{"compound": "Ag1 I2 Tl1", "space_group": "I4/mcm, no. 140", "method": "r2SCAN+rVV10", "net moment [μB/atom]": 0.00}
{"compound": "MgPt2Zn", "space_group": "P4/mmm", "method": "r2SCAN meta-GGA", "density [g/cm³]": 13.46, "energy above competing phases [meV/atom]": 5, "cohesive energy [eV/atom]": 4.41, "states at Fermi level [per eV per atom]": 0.22}
{"compound": "MnBrCl", "space_group": "P3m1", "method": "HSE06+D3", "calculated band gap [eV]": 4.71}
{"compound": "Cl1 Cu1 Mg2 O2", "space_group": "R-3m, no. 166", "method": "r2SCAN meta-GGA", "volume [Å³/atom]": 13.8}
{"compound": "K1 Mo2 O8 Sm1", "space_group": "I-4, no. 82", "method": "r2SCAN meta-GGA", "energy of formation [eV/atom]": -2.62}
{"compound": "Al1 Bi1 O3", "space_group": "R-3, no. 148", "method": "r2SCAN+D4", "net moment [μB/atom]": 0.00}
{"compound": "SiO2: α-quartz with 2 C, 1 N and 1 H added, and 2 Si removed, structure da8709", "method": "PBEsol", "energy from the start [eV]": -0.24}
{"compound": "Bi1 Cl6 Y1", "space_group": "Fdd2, no. 43", "system": "Ca-for-Y substitution", "method": "the study of a defect (r2SCAN+rVV10, against HSE06's band edges, with one trapped carrier's self-interaction removed)", "defect's formation energy in mid-gap, under the growth that favours it [eV]": 0.03}
{"compound": "Br6 Na3 Sc1", "space_group": "C2, no. 5", "method": "r2SCAN+rVV10", "hole self-trapping energy [eV]": 0.70, "depth of the self-trapped hole's level [eV]": 2.12}
{"compound": "Ca3Sc2Si3O12 garnet", "method": "r2SCAN+rVV10", "energy of formation [eV/atom]": -3.52}
{"compound": "Al6 Ru1", "space_group": "Cmcm, no. 63", "system": "interstitial H", "method": "r2SCAN meta-GGA", "binding energy of one added H atom [eV]": -0.51, "volume that one added H atom takes up [Å³]": 1.9, "change of the cell's net moment with one H atom added [μB]": 0.00}
{"compound": "Ni1 Sn1 Ti2", "space_group": "P-4m2, no. 115", "method": "r2SCAN meta-GGA", "energy of formation [eV/atom]": -0.39}